Simulation summary

At the r2SCAN+rVV10 with HSE06 band edges level, MoSSe/ZrSeS bilayer shows an Ec(MoSSe) - Ec(ZrSeS) of 1.184 eV. According to r2SCAN+rVV10 with HSE06 band edges, W0.25Mo0.75S2/GaSe bilayer has an Ec(Mo0.75W0.25S2) - Ec(GaSe) of -0.734 eV. At the r2SCAN+rVV10 with HSE06 band edges level, ZrSe3/PdSe2 bilayer shows an Ec(ZrSe3) - Ec(PdSe2) of -0.876 eV. At the r2SCAN+rVV10 with HSE06 band edges level, HfSe3/SnS2 bilayer shows an Ec(HfSe3) - Ec(SnS2) of 0.239 eV.